methylated a-SiO₂ (SiOCH model) with 2.8 Si-CH₃ and 1.4 OH per nm², (1-ethyl-1,4-cyclohexadiene)(ethylbenzene)ruthenium adsorbed on a full inhibitor layer of butylphosphonic acid (bound by BuPO3H2 + OH* → PC4H10O3* + H2O; 0.7 per nm²), A = 1.45 nm² per cell by optB88-vdW//r2SCAN+rVV10 (remark: not checked against measurements; one patch of a glass that a learned potential made; the slab may have a lower form) => molecular adsorption energy (negative if bound) -1.21 eV
reaction of the F⁻ anion with YF₂(H₂O)–OY(OH)₂(H₂O) (model compound for Y₂O₃) that cleaves the Y–O linkage in water, 1 M etchant, 3 more waters treated explicitly, bond from the metal to the incoming group forms first by PBE0-D3(BJ)/SMD//B3LYP-D4 (remark: this method missed its lab check; the change with temperature is unreliable; the metal has fewer neighbors than in many solids, so may react far more easily than its film; the metal may hold too few waters; ωB97M-V's barriers on metals are below measured ones; forms with a further bridge, which can be much lower, were left out) => log10 of the Eyring rate per bond in s⁻¹ (80 °C, 1 mol/L of etchant) 7.1
NH₃* + O* → NH₂* + OH* on Mo(110) (10.7 O/nm² precoverage), in-plane cell area 1.12 nm² by harmonic transition-state theory on optB88-vdW//rev-vdW-DF2 (remark: the same calculation in rev-vdW-DF2 missed its lab check on clean surfaces' barriers; the layer has a lower arrangement that the search missed; the layer rearranges into a higher form than its reference, and a lower one may exist) => log10 of the forward rate constant in s⁻¹ (200 °C, per site at unit coverages) 0.3, log10 of the forward rate constant in s⁻¹ (300 °C, per site at unit coverages) 2.4, log10 of the forward rate constant in s⁻¹ (400 °C, per site at unit coverages) 3.9, log10 of the backward rate constant in s⁻¹ (300 °C, per site at unit coverages) 5.0
MoSi2 [I4/mmm], C11b structure, in shear on (013) along [100], other stresses relaxed by PBEsol (remark: not checked against measurements) => engineering shear strain at the peak stress 21 %
gaseous Fe(CO)3(NH3), name: amminetricarbonyliron by binary-encounter-Bethe (BEB) theory on Hartree-Fock orbitals with an ωB97M-V threshold (remark: not checked against measurements; Hartree-Fock's electronic state may differ from DFT's) => peak total electron-impact ionization cross section 14.1 Å², electron energy at the peak of the ionization cross section 94 eV
IrF₆* on Ir(211) by r2SCAN+rVV10//rev-vdW-DF2 (remark: the same calculation in rev-vdW-DF2 missed its lab check; some starts fell apart, so it may be short-lived) => adsorption energy (negative if bound) -3.47 eV, formation energy (against Ir(s), HF(g) and H2(g)) 2.43 eV
reactant complex of the gas-phase insertion SiH(N(CH3)2)3 + SiH2 → CH3N(CH3)Si(N(CH3)2)(SiH3)N(CH3)CH3, singlet state by r2SCAN-D4//ωB97X-D3(BJ) (remark: not checked against measurements) => enthalpy at 298 K relative to the separated reactants -127.3 kJ/mol
sapphire (alumina), Si_Al defect, defects of charge +1 at 1×10²⁰ cm⁻³, no scattering by free electrons or holes, mean over crystal directions by HSE06 (partly with r2SCAN force constants) + T-matrix and Boltzmann transport (remark: the same calculation in r2SCAN missed its lab check on dopants that give free carriers) => lattice thermal conductivity at 300 K (with only the defect's mass change) 37.3 W/(m K)
GaAs (F-43m) at 6.25% Ge occupancy of the Ga site (1.4×10²¹ Ge atoms per cm³), neutral dopants in a periodic supercell, undoped r2SCAN lattice parameters, without SOC by r2SCAN (remark: not checked against measurements) => energy of the conduction valley at L relative to the band edge (undoped host) 0.411 eV, change on doping in the energy of the conduction valley at L relative to the band edge 0.083 eV
h-Al₂Ti, in the setting with a < b by r2SCAN (remark: not checked against measurements) => share of the projected density of states at the Fermi level (Ti s orbitals) 2 %, share of the projected density of states at the Fermi level (Ti p orbitals) 1 %, share of the projected density of states at the Fermi level (Ti d orbitals) 73 %, share of the projected density of states at the Fermi level (Al s orbitals) 3 %, share of the projected density of states at the Fermi level (Al p orbitals) 19 %, share of the projected density of states at the Fermi level (Al d orbitals) 2 %
Si(111), with one H on each top Si atom, then modified (added H: 10.4 per nm²), recoil ejection of SiH2 from the surface, whole SiH₂ group kicked along the outward surface normal, 2 Si–Si bonds to the surface, group's Si atom 1.48 Å below the topmost atom, 1.15 nm² cell, 0 K by r2SCAN (remark: on a coarse k-mesh that may miss the band edges) => calculated band gap of the slab (before the kick) 1.73 eV
Cp2Ru + O₂ thermal ALD of Ru on an Ru(0001) substrate, doses: 10 Pa for 2 s then 100 Pa for 10 s, with 5 s purges by a mean-field microkinetic model on r2SCAN+rVV10//rev-vdW-DF2 (worse than guessing on published processes) (remark: this model missed its lab check; the model has no sink for the precursor's carbon, so any that stays limits growth; no sign that the precursor is stable) => highest temperature of the ALD window (scanned from 50 to 400 °C) 400 °C
layered hexagonal AlN co-doped with 33.3 cat% Zn and 16.7 cat% Ta, held flat, fully relaxed Al₂₄Zn₁₆Ta₈N₄₈ supercell, one special quasi-random structure by LDA (remark: not checked against measurements) => lattice constant a 3.354 Å, lattice constant c 4.358 Å
reaction CuI* + Zn* → ZnI* + Cu* on Cu(111) by rev-vdW-DF2 (remark: this method puts whole depositions too far uphill) => reaction energy (each species adsorbed separately) 0.22 eV
amorphous InGaZnO₄ generated with a cooling rate of 3 K/ps, Ga atom (bonded to 5 O at 1.85 to 2.13 Å), melt-quench model no. 5, without defects by r2SCAN (remark: such values missed their lab check; a learned potential made the glass) => quadrupole coupling C_Q of ⁷¹Ga 25.7 MHz, field-gradient asymmetry η 0.80
the gas-phase reaction TaCl4(NHMe) → TaCl4 + NHMe by a collision-limit estimate on r2SCAN-D4//PBE0-D3(BJ) (remark: not checked against measurements) => log10 of an upper bound on the high-pressure rate constant in s⁻¹ (200 °C) -16.2, log10 of an upper bound on the high-pressure rate constant in s⁻¹ (300 °C) -10.1, log10 of an upper bound on the high-pressure rate constant in s⁻¹ (400 °C) -5.8
organosilicate glass (SiCOH) with one methyl group to three Si (modelled as Si30C10O55H30), one He atom, at one cell's bottleneck, centred 2.08 Å from the nearest atom of the undisturbed glass, closest contact He to H 2.19 Å by r2SCAN+rVV10 (remark: not checked against measurements; the glass is a bond-switching model) => barrier to permeation (highest point of the easiest path through the glass, relative to the free gas) 0.04 eV, barrier to diffusion (highest point of the easiest path through the glass, relative to the lowest site) 0.07 eV, zero-point correction to the barrier to permeation 0.02 eV
gaseous SiEtF3⁻, doublet, anion of: ethyltrifluorosilane by ωB97X-D3(BJ) (remark: the ion is at best metastable) => Si-C distance (center to ligand) 1.906 Å, shortest Si-F distance (center to ligand) 1.654 Å, longest Si-F distance (center to ligand) 1.712 Å, smallest C-Si-F angle 96 degrees, largest C-Si-F angle 105 degrees, smallest F-Si-F angle 94 degrees
a-In–Ga–Zn–O with cation ratio In:Ga:Zn = 4:2:3, O atom (bonded to 3 In and 1 Zn; 2.97 Å from the defect) at an O vacancy holding one H (charge -1; as H on metal; the missing O was bonded to 1 In, 1 Ga and 1 Zn; nearest metals Ga at 1.4 Å, In at 1.8 Å, Zn at 2.2 Å, In at 3.2 Å and Zn at 3.3 Å) by HSE06 on r2SCAN geometries (remark: such values missed their lab check; a learned potential made the glass; it may ionize in a larger cell; metals trap two of the electrons, and in HSE06 such forms are almost never as stable as charge +1) => quadrupole coupling C_Q of ¹⁷O 1.57 MHz
W(110) (clean surface), reaction HfCpCl3 → C5H4Cl3Hf* + H* (by C-H scission; HfCpCl3 = trichloro(cyclopentadienyl)hafnium) at a full inhibitor layer of aniline (bound by aniline → C6H6N* + ½ H2; 2.0 per nm²), A = 1.48 nm² per cell by optB88-vdW//r2SCAN+rVV10 (remark: not checked against measurements) => transition-state energy (relative to the separated reactants) -0.32 eV, activation barrier (from the adsorbed state) 0.52 eV, shift of the transition-state energy by the inhibitor (inhibited less uninhibited surface, each at its best site) 1.89 eV, reaction energy (from the separated reactants to the adsorbed products) -0.69 eV
a bilayer of α-In2Se3-type Ga2S3 (fourfold side down) in AbBcA AbBcA stacking, sites lettered from the bottom, anions in capitals by LDA (remark: not checked against measurements) => energy relative to AbBcA BcCaB stacking 59.73 meV per unit cell, interlayer spacing between the facing atomic planes 3.729 Å, electrostatic potential step (vacuum above minus below) -2983.7 mV
unsupported 7-cation-layer HfO₂ (1̄01) slab cleaved from the monoclinic P21/c phase, clean surface by HSE06 on r2SCAN+rVV10 geometries (remark: not checked against measurements; the k-mesh can miss a band edge) => ionisation energy (mean of both faces) 7.62 eV, electron affinity (mean of both faces) 1.98 eV, calculated band gap (counting any surface states) 5.64 eV
GaN(0001), with OH on three in four of the top Ga atoms and H2O on the rest by r2SCAN ΔSCF on r2SCAN+rVV10 geometries (remark: its lab check passed, but had no case like this; the slab has an unscreened polarization field; the surface is metastable, as it has a lower form) => core-level N 1s binding energy (interior line, about 6 Å deep, from the vacuum level, calibrated to one measured line) 402.21 eV
orthorhombic TaPd₂ [Immm], structure optimized with r2SCAN, axes chosen so that c > b > a by PBEsol => ballistic conductance per area (across the (111) plane) 0.901 ×10¹⁵ S/m²
the gas-phase dissociation SiCl(NH2)⁻ → SiCl + NH2⁻ by ωB97M-V//ωB97X-D3(BJ) (remark: not checked against measurements) => dissociation energy at 0 K 3.97 eV
dissociative electron ionisation of an isolated LaBr₃ molecule into LaBr₂⁺, atomic bromine and 2 outgoing electrons by B2GP-PLYP-D3(BJ)//ωB97X-D3(BJ) (remark: not checked against measurements) => thermochemical threshold energy at 0 K 10.57 eV
wurtzite-structure Al₀.₆₇Sc₀.₃₃N with 12.5% of its cation sites occupied by In, fully relaxed, one Al₂₆Sc₁₆In₆N₄₈ SQS, uniform switching through the layered hexagonal (P6_3/mmc) structure by r2SCAN+rVV10 (remark: this method missed its lab check; real films switch at far lower fields) => intrinsic coercive field from the path's steepest slope (forward) 14.5 MV/cm, intrinsic coercive field from the path's steepest slope (backward) 14.2 MV/cm
short-circuited SrRuO₃/PbTiO₃/SrRuO₃ (001) capacitor with a tetragonal P4mm film and RuO₂-terminated electrodes, 17 cation planes thick, ending in PbO, at -2% biaxial strain, cubic perovskite SrRuO3 strained to fit the film, abrupt single-domain model, at the interface that the polarization points toward by r2SCAN+rVV10 (remark: not checked against measurements) => distance from the film's outermost cations to the electrode's first plane 1.70 Å, buckling of the electrode's first plane 0.19 Å, Bader charge of the nearer half of the electrode -3.46 e/nm², mean Bader charge of the film's outermost O -1.17 e, greatest height of the film's O beyond its outermost cations -0.42 Å
monolayer MoS₂, one impact of a neutral 35 eV Ar atom, perpendicular incidence, nominal impact point 0.1 Å from the midpoint of the top layer's widest interatomic gap, incidence axis 1.73 and 1.87 Å from S atoms in that layer, Ts = 0 K, depth zero at the host's topmost atom and increasing into the bulk by r2SCAN molecular dynamics (remark: one trajectory, not a mean) => kinetic energy of the slab (at 37.4 fs) 5.56 eV, kinetic energy of the slab (at 70.7 fs) 10.70 eV, kinetic energy of the slab (at 159.7 fs) 6.11 eV, kinetic energy of the slab (at 198 fs) 11.14 eV, kinetic energy of the slab (at 217.9 fs) 10.76 eV, kinetic energy of the slab (at 259.9 fs) 10.57 eV
amorphous Ga2O3, O atom (bonded to 3 Ga; 3.35 Å from the defect) at an O vacancy holding two H (charge +2; as one H on metal and a hydroxyl; the missing O was bonded to 4 Ga; nearest metals Ga at 1.8 Å, Ga at 2.1 Å, Ga at 2.2 Å, Ga at 2.4 Å and Ga at 3.3 Å) by LAK on r2SCAN geometries (remark: such values missed their lab check; a learned potential made the glass) => quadrupole coupling C_Q of ¹⁷O 6.23 MHz
AlBrI(ads) → AlBr(ads) + I(ads) on Al-terminated Al₃Ta(110) by harmonic transition-state theory on r2SCAN+rVV10//rev-vdW-DF2 (remark: the same calculation in rev-vdW-DF2 missed its lab check on barriers; the surface itself rearranges) => log10 of the backward rate constant in s⁻¹ (300 °C, per site at unit coverages) 11.5
La_Hf–V_O complex at the 180° (010) domain wall in orthorhombic Pca2_1 HfO₂, with the tetragonal pattern reversed and the polar layers in register, which is locally Pbca, charge +1, defect at (0, 0, 0) and (0.25, -0.25, -0.25) of the non-polar parent's cell, 3-fold O site, one defect per 53 Å² of wall, wall moving with oxygen staying in its cation tetrahedron by PBEsol on r2SCAN+rVV10 geometries (remark: not checked against measurements) => barrier for the same area of wall without the defect 1.937 eV